{"compound": "CoSrSi6", "space_group": "P4/mmm", "system": "lattice parameters set to SrCoAl6 values", "method": "r2SCAN+rVV10", "remark": "doubtful: a control may not isolate what it is meant to, or may not be quite as described", "density of states within about 0.2 eV of the Fermi level [states/eV per atom]": 0.284}
{"compound": "Nb4Ti2Mo3", "space_group": "P-3m1", "method": "LDA", "density of states within about 0.2 eV of the Fermi level [states/eV per atom]": 1.190}
{"compound": "Ca6PtAg", "space_group": "Amm2", "system": "+1.5% uniaxial strain along [010]", "method": "HSE", "density of states within about 0.2 eV of the Fermi level [states/eV per atom]": 0.600, "energy relative to the unstrained cell [meV/atom]": 0.481, "uniaxial stress, positive in tension [GPa]": 0.342}
{"compound": "B2 TiRu", "space_group": "Pm-3m", "system": "-4.5% uniaxial strain along [111], other dimensions held", "method": "r2SCAN+SOC", "density of states within about 0.2 eV of the Fermi level [states/eV per atom]": 0.226, "mean Fermi velocity [10⁵ m/s]": 7.824, "energy relative to the unstrained cell [meV/atom]": 36.04, "uniaxial stress, positive in tension [GPa]": -18.82}
{"compound": "MgZr2ScN", "space_group": "P4/mmm", "method": "r²SCAN", "density of states within about 0.2 eV of the Fermi level [states/eV per atom]": 0.444}
{"compound": "Al4TaY", "space_group": "F-43m", "method": "HSE", "density of states within about 0.2 eV of the Fermi level [states/eV per atom]": 0.175}
{"compound": "Zn2SnMgTe4", "space_group": "C2/m", "method": "GGA-PBEsol", "density of states within about 0.2 eV of the Fermi level [states/eV per atom]": 0.155, "shear modulus (Hill average) [GPa]": 26.65, "Young's modulus (Hill average) [GPa]": 68.95, "Poisson's ratio (Hill average)": 0.294, "longitudinal speed of sound in a polycrystal [km/s]": 3.768, "transverse speed of sound in a polycrystal [km/s]": 2.036}
{"compound": "TiCuAl4", "space_group": "Cmmm", "method": "LDA", "density of states within about 0.2 eV of the Fermi level [states/eV per atom]": 0.525}
{"compound": "MoZn3", "space_group": "P4/mmm", "method": "HSE", "density of states within about 0.2 eV of the Fermi level [states/eV per atom]": 0.393, "mean Fermi velocity [10⁵ m/s]": 6.003}
{"compound": "W3Nb2C2N3", "space_group": "P3m1", "method": "r²SCAN", "density of states within about 0.2 eV of the Fermi level [states/eV per atom]": 0.191}
{"compound": "Cu3V2", "space_group": "I4/mmm", "system": "lattice parameters set to V2Co3 values", "method": "WC", "density of states within about 0.2 eV of the Fermi level [states/eV per atom]": 0.916}
{"compound": "Ag2AuZr", "space_group": "I4/mmm", "method": "LDA", "density of states within about 0.2 eV of the Fermi level [states/eV per atom]": 0.598, "mean Fermi velocity [10⁵ m/s]": 4.190}